Task: estimate the LDA result for a Ta-on-Y substitution (Ta_Y) (site 1 of 2) in bixbyite yttrium(III) oxide (1 out of 16) (remark: doubtful: the moment doesn't fit the electron count, so bands are partly filled on this k-mesh).
Answer: total spin moment ms of the cell 0.780 μB and largest on-site spin moment 0.625 μB

Q: What does r²SCAN give for a neutral In vacancy in InPO4 (I41/amd) (36-atom cell)?
A: The total spin moment ms of the cell is 3 μB and the largest on-site spin moment is 0.396 μB.

Task: estimate the DD-r2SCANH result for a Se-on-Br substitution (Se_Br) in TlBr2I (C2/m, No. 12) (1 out of 16).
Answer: total spin moment ms of the cell 1 μB and largest on-site spin moment 0.463 μB

Task: estimate the optPBE-vdW result for a Co-on-Ti substitution (Co_Ti) in titania-II (dopant: Co, 25%).
Answer: total spin moment ms of the cell 1 μB and largest on-site spin moment 0.580 μB

Task: estimate the PBEsol result for a Cd-on-Al substitution (Cd_Al) in gadolinium aluminate perovskite (1 out of 8) (remark: doubtful).
Answer: total spin moment ms of the cell 57 μB

Q: What does r2SCAN+rVV10 give for a S-on-Cl substitution (S_Cl) (next to 3 K, 1 Rb and 2 Tl) in RbK2TlCl4 (P2/m, No. 10) (1 out of 16)?
A: The total spin moment ms of the cell is 1 μB and the largest on-site spin moment is 0.564 μB.

Q: What does optPBE-vdW give for a Ge-on-In substitution (Ge_In) (site 4 of 8) in In4TeSe2S (Pm, No. 6) (1 out of 16) (remark: doubtful: the moment doesn't fit the electron count, so bands are partly filled on this k-mesh)?
A: The total spin moment ms of the cell is 0.557 μB and the largest on-site spin moment is 0.069 μB.

Task: estimate the HSEsol result for a W-on-Mo substitution (W_Mo) in MoVSe2Te2 (P3m1, No. 156) (1 out of 4).
Answer: total spin moment ms of the cell 4 μB and largest on-site spin moment 1.289 μB

Task: estimate the r2SCAN+D3(BJ)-ATM result for a P-on-Se substitution (P_Se) in TeOSe (P2_1/m, No. 11) (1 out of 8).
Answer: total spin moment ms of the cell 1 μB and largest on-site spin moment 0.508 μB

Task: estimate the PBEsol result for In substituting for Al (site 2 of 2) in VFe4Al3 (P4/mmm) (1 in 12) (remark: doubtful).
Answer: total spin moment ms of the cell 5.574 μB

Q: What does r²SCAN give for a neutral Mn vacancy defect (Vac_Mn) in FrMnSb (P4/nmm, No. 129) (periodic cell with 24 atoms)?
A: The total spin moment ms of the cell is 3 μB and the largest on-site spin moment is 4.390 μB.

Task: estimate the r²SCAN result for a Zr-on-vanadium substitution (Zr_V) in α-vanadia (1 out of 8).
Answer: total spin moment ms of the cell 1 μB and largest on-site spin moment 0.823 μB

Q: What does LDA give for a Pb-on-Ag substitution (Pb_Ag) in Ag4SSe (P4mm, No. 99) (1 out of 16) (remark: doubtful: the moment doesn't fit the electron count, so bands are partly filled on this k-mesh)?
A: The total spin moment ms of the cell is 0.501 μB and the largest on-site spin moment is 0.070 μB.

Task: estimate the BEEF-vdW result for a Pt-on-Al substitution (Pt_Al) in zinc aluminate spinel (1 out of 8).
Answer: total spin moment ms of the cell 0.999 μB and largest on-site spin moment 0.579 μB

Q: What does LDA give for a Cd-on-Ga substitution (Cd_Ga) (site 2 of 2) in GaSH (P1, No. 1) (1 out of 8) (remark: doubtful: the moment doesn't fit the electron count, so bands are partly filled on this k-mesh)?
A: The total spin moment ms of the cell is 0.875 μB and the largest on-site spin moment is 0.078 μB.

Task: estimate the HSE06 result for a neutral F interstitial (F_i) in MgNi2O4 (Cmcm, No. 63) (periodic cell with 42 atoms).
Answer: total spin moment ms of the cell 13 μB and largest on-site spin moment 1.263 μB

Task: estimate the r²SCAN result for a neutral Cu vacancy defect (Vac_Cu) in CuAuF5 (C2/c, No. 15) (periodic cell with 28 atoms).
Answer: total spin moment ms of the cell 1 μB and largest on-site spin moment 0.794 μB

Task: estimate the r²SCAN result for a Na-on-Mg substitution (Na_Mg) in MgVO3 (Cmcm, No. 63) (1 out of 6).
Answer: total spin moment ms of the cell 5 μB and largest on-site spin moment 0.734 μB

Q: What does PBEsol give for a Gd-on-Nb substitution (Gd_Nb) (site 2 of 2) in triclinic bismuth niobate (1 out of 4)?
A: The total spin moment ms of the cell is 7 μB and the largest on-site spin moment is 6.742 μB.

Task: estimate the PBEsol result for a neutral S vacancy defect (Vac_S) (site 3 of 4) in a sheet of Hf2ZrS4Se2 (periodic cell with 27 atoms) (remark: doubtful).
Answer: total spin moment ms of the cell 0.495 μB and largest on-site spin moment 0.042 μB

Q: What does r²SCAN give for a neutral H interstitial in KCdSbCl6 (P312) (27-atom cell)?
A: The total spin moment ms of the cell is 1 μB and the largest on-site spin moment is 0.423 μB.

Task: estimate the r2SCAN+D3(BJ) result for P substituting for Te in InGaSTe (P-6m2) (1 in 8) (remark: doubtful).
Answer: total spin moment ms of the cell 0.107 μB and largest on-site spin moment 0.018 μB

Q: What does r2SCAN+D3(BJ) give for a Pt-on-Ga substitution (Pt_Ga) in hexagonal gallium(III) nitride (1 out of 18)?
A: The total spin moment ms of the cell is 3 μB and the largest on-site spin moment is 1.178 μB.

Task: estimate the r²SCAN result for Bi substituting for Pb in YCuPbS3 (Pnma) (1 in 8).
Answer: total spin moment ms of the cell 1 μB and largest on-site spin moment 0.296 μB

Q: What does OFR2 give for an In-on-Ge substitution (In_Ge) (site 7 of 9) in Sn2Ge9Si (P3m1, No. 156) (1 out of 36) (remark: doubtful: the moment doesn't fit the electron count, so bands are partly filled on this k-mesh)?
A: The total spin moment ms of the cell is 0.622 μB and the largest on-site spin moment is 0.029 μB.

Q: What does r²SCAN give for a Nb-on-Ti substitution (Nb_Ti) (site 1 of 2) in Ti3GeO8 (P-4m2, No. 115) (1 out of 12) (remark: doubtful: the moment doesn't fit the electron count, so bands are partly filled on this k-mesh)?
A: The total spin moment ms of the cell is 0.555 μB and the largest on-site spin moment is 0.060 μB.

Task: estimate the PBEsol result for Au substituting for Pb in K2PbSeTe (P-1) (1 in 6) (remark: doubtful: it relaxed to a cell whose proportions differ from the given one's by over 8%).
Answer: total spin moment ms of the cell 1 μB and largest on-site spin moment 0.148 μB

Task: estimate the TASK result for a neutral Cd vacancy defect (Vac_Cd) in CdAl2SnO6 (R3, No. 146) (periodic cell with 40 atoms).
Answer: total spin moment ms of the cell 2 μB and largest on-site spin moment 0.336 μB

Task: estimate the vdW-DF2 result for a Sb-on-Zr substitution (Sb_Zr) (site 2 of 2) in Mg2Zr3O8 (C2/m, No. 12) (1 out of 6) (remark: doubtful).
Answer: total spin moment ms of the cell 0.457 μB and largest on-site spin moment 0.114 μB

Q: What does r2SCAN+rVV10 give for a neutral Si vacancy defect (Vac_Si) (site 2 of 3) in Ca2CoPt3Si4 (P-4m2, No. 115) (periodic cell with 30 atoms) (remark: doubtful)?
A: The total spin moment ms of the cell is 2.761 μB.

Task: estimate the HSE06 result for a Pt-on-Ag substitution (Pt_Ag) (next to 3 Te) in Rb2Ag2SeTe (P-6m2, No. 187) (1 out of 8) (remark: doubtful).
Answer: total spin moment ms of the cell 0.000 μB and largest on-site spin moment 0.000 μB

Task: estimate the LDA result for a neutral Al vacancy defect (Vac_Al) (site 3 of 5) in Ga3Al5P4As4 (R3m, No. 160) (periodic cell with 48 atoms) (remark: doubtful: the moment doesn't fit the electron count, so bands are partly filled on this k-mesh).
Answer: total spin moment ms of the cell 1.279 μB and largest on-site spin moment 0.129 μB